DFT results

r2SCAN run on Pd3Se2 in No. 155, (10-11) surface finished: surface energy σ = 0.59 J m⁻²